Calculated properties

formula	space group	system	method	vacuum work function [eV]
EuPdHg2	Cmcm	(001) facet	r2SCAN+rVV10	3.98